LDA predicts that orthorhombic Mg5Rh2Pd in Immm, orthorhombic has an E_f of -0.45 eV atom⁻¹.
In experiments on ZrS2 (P-3m1), the formation enthalpy is -1.956 eV/atom (298 K). r2SCAN+rVV10 gives orthorhombic zirconium disulfide in Pnma, orthorhombic an E_f of -1.79 eV atom⁻¹.
r2SCAN+rVV10 gives orthorhombic technetium tribromide in Pmmn, orthorhombic (spin polarization neglected) an E_f of -0.44 eV atom⁻¹.
PBEsol gives Ta2CdC in P-3m1 an E_f of -0.45 eV atom⁻¹.